[HSE06 on r²SCAN geometries] a-InGaZnO₄ model prepared by cooling at 3 K/ps, O atom (bonded to 2 In and 1 Ga; 3.97 Å from the defect) at interstitial H (charge -1; as H on metal; nearest metals Ga at 1.6 Å, Zn at 2.0 Å, Zn at 2.4 Å, Ga at 3.1 Å and Zn at 3.1 Å) (remark: such values missed their lab check; a learned potential made the glass; usually not the lowest form at this charge): ¹⁷O quadrupolar coupling constant C_Q = -5.35 MHz
[LAK on r²SCAN geometries] amorphous In-Ga oxide (In:Ga = 1:1), O atom (bonded to 2 In and 1 Ga; to 3 In and 1 Ga without the defect; 1.78 Å from the defect) at interstitial H (charge +1; as a hydroxyl; nearest metals In at 2.7 Å, In at 2.7 Å, In at 2.7 Å, Ga at 3.0 Å and In at 3.3 Å) (remark: such values missed their lab check; a learned potential made the glass): ¹⁷O quadrupolar coupling constant C_Q = 3.51 MHz
[r2SCAN] amorphous multicomponent oxide with In, Ga and Zn cations in a mole ratio of 2:2:1, O atom (bonded to 3 In and 1 Ga at 1.87 to 2.55 Å), melt-quench model no. 3, without defects (remark: such values missed their lab check; a learned potential made the glass): ¹⁷O quadrupolar coupling constant C_Q = 3.99 MHz, electric-field-gradient (EFG) asymmetry η = 0.88
[r2SCAN] amorphous multicomponent oxide with In, Ga and Zn cations in a mole ratio of 2:1:1, O atom (of a hydroxyl; neighbours Zn at 2.00 Å (which has 5 O), In at 2.18 Å (6 O), In at 2.25 Å (6 O); H at 1.007 Å; 1.01 Å from the defect) at interstitial H (charge +1; as a hydroxyl; nearest metals Ga at 2.4 Å, In at 2.5 Å, Zn at 2.6 Å, In at 2.6 Å and Zn at 3.0 Å) (remark: such values missed their lab check; a learned potential made the glass): ¹⁷O quadrupolar coupling constant C_Q = -3.93 MHz, electric-field-gradient (EFG) asymmetry η = 0.36
[LAK on r²SCAN geometries] amorphous In-Ga-Zn oxide (In:Ga:Zn = 5:1:3), O atom (bonded to 4 In; 3.65 Å from the defect) at interstitial H (charge -1; as a hydroxyl; nearest metals Zn at 2.7 Å, In at 2.8 Å, In at 2.8 Å, In at 2.8 Å and Zn at 2.9 Å) (remark: such values missed their lab check; a learned potential made the glass; it may ionize in a larger cell; metals trap two of the electrons, and in HSE06 such forms are almost never as stable as charge +1; includes a lasting rearrangement of the glass): ¹⁷O quadrupolar coupling constant C_Q = 1.97 MHz
[r2SCAN] amorphous multicomponent oxide with In, Ga and Zn cations in a mole ratio of 1:2:1, O atom (bonded to 2 Ga and 1 Zn; to 3 Ga without the defect; 2.60 Å from the defect) at an O vacancy holding one H (charge -1; as H on metal; the missing O was bonded to 3 Ga; nearest metals Ga at 1.4 Å, Zn at 2.0 Å, Ga at 2.3 Å, Zn at 3.0 Å and Ga at 3.2 Å) (remark: such values missed their lab check; a learned potential made the glass; metals trap two of the electrons, and in HSE06 such forms are almost never as stable as charge +1): ¹⁷O quadrupolar coupling constant C_Q = 4.42 MHz, electric-field-gradient (EFG) asymmetry η = 0.19
[r2SCAN] amorphous In-Ga-Zn oxide (In:Ga:Zn = 3:1:2), O atom (bonded to 4 In; 3.14 Å from the defect) at an O vacancy (charge 0; the missing O was bonded to 2 In, 1 Ga and 1 Zn; nearest metals In at 1.5 Å, In at 1.7 Å, Ga at 2.3 Å, Zn at 2.9 Å and Ga at 3.4 Å) (remark: such values missed their lab check; a learned potential made the glass; includes a lasting rearrangement of the glass): ¹⁷O quadrupolar coupling constant C_Q = 1.92 MHz, electric-field-gradient (EFG) asymmetry η = 0.33
[r²SCAN with semicore states] amorphous In-Ga-O with In:Ga = 1:5, O atom (bonded to 3 Ga at 1.83 to 1.90 Å), melt-quench model no. 2, without defects (remark: such values missed their lab check; a learned potential made the glass): ¹⁷O quadrupolar coupling constant C_Q = 5.67 MHz
[r²SCAN with semicore states] amorphous In-Ga-Zn oxide (In:Ga:Zn = 1:1:2), O atom (bonded to 2 Ga and 1 Zn at 1.84 to 1.97 Å) (the lower in coupling of 2 such), defect-free, quenched sample 5 (remark: such values missed their lab check; a learned potential made the glass): ¹⁷O quadrupolar coupling constant C_Q = 4.12 MHz
[HSE06 on r²SCAN geometries] amorphous multicomponent oxide with In, Ga and Zn cations in a mole ratio of 4:2:3, O atom (bonded to 1 In and 3 Zn; 3.99 Å from the defect) at interstitial H (charge +1; as a hydroxyl; nearest metals Ga at 2.3 Å, Zn at 2.4 Å, Ga at 2.8 Å, In at 3.1 Å and Zn at 3.2 Å) (remark: such values missed their lab check; a learned potential made the glass): ¹⁷O quadrupolar coupling constant C_Q = -1.27 MHz
[LAK on r²SCAN geometries] amorphous In₂O₃ (a-In₂O₃), O atom (bonded to 4 In; 3.52 Å from the defect) at interstitial H (charge +1; as a hydroxyl; nearest metals In at 2.6 Å, In at 2.6 Å, In at 2.9 Å, In at 3.0 Å and In at 3.2 Å) (remark: such values missed their lab check; a learned potential made the glass): ¹⁷O quadrupolar coupling constant C_Q = 2.60 MHz
[r2SCAN] amorphous In-Ga-Zn oxide (In:Ga:Zn = 1:3:2), O atom (bonded to 2 In, 1 Ga and 1 Zn at 1.94 to 2.25 Å), defect-free, quenched sample 1 (remark: such values missed their lab check; a learned potential made the glass): ¹⁷O quadrupolar coupling constant C_Q = 2.39 MHz, electric-field-gradient (EFG) asymmetry η = 0.72
[r2SCAN] amorphous multicomponent oxide with In, Ga and Zn cations in a mole ratio of 2:3:1, O atom (bonded to 2 In and 1 Ga; 3.43 Å from the defect) at interstitial H (charge +1; as a hydroxyl; nearest metals Ga at 2.6 Å, In at 2.6 Å, Ga at 2.7 Å, In at 2.8 Å and In at 3.0 Å) (remark: such values missed their lab check; a learned potential made the glass): ¹⁷O quadrupolar coupling constant C_Q = 5.00 MHz, electric-field-gradient (EFG) asymmetry η = 0.18